DFT results

According to r²SCAN, RaTlCl3 (Pnma, orthorhombic) has a total magnetic moment per atom of 0.0 μB per atom.

According to r²SCAN, Sn6Rh16Si7 (Fm-3m, cubic) has a total magnetic moment per atom of 0.0 μB per atom.

According to r²SCAN, Ra2AlNbO6 (Fm-3m) has a total magnetic moment per atom of 0.0 μB per atom.

At the r2SCAN+U level, RuMn2SbO6 (P1, triclinic) (remark: the magnetic order is undecided) shows a total magnetic moment per atom of 0.0 μB per atom.

According to r²SCAN, NbPtIn (P-62m) has a total magnetic moment per atom of 0.0 μB per atom.

At the r²SCAN level, IrKF6 (P42/m, tetragonal) shows a total magnetic moment per atom of 0.0 μB per atom.

At the r²SCAN level, YLi2RbF6 (P2/c, monoclinic) shows a total magnetic moment per atom of 0.0 μB per atom.

At the r2SCAN+U level, Mo2FeCsO8 (C2/m, monoclinic) shows a total magnetic moment per atom of 0.0 μB per atom.

According to HSE, Mo2NaRb3O8 (P-3m1, trigonal) has a total magnetic moment per atom of 0.0 μB per atom.

At the GGA-PBE level, LaPtTe (Pnma) shows a total magnetic moment per atom of 0.0 μB per atom.

According to r²SCAN, Y2SeS2 (Pnma, orthorhombic) has a total magnetic moment per atom of 0.0 μB per atom.

According to r²SCAN, Sr2Sb (P4/nmm, tetragonal) has a total magnetic moment per atom of 0.0 μB per atom.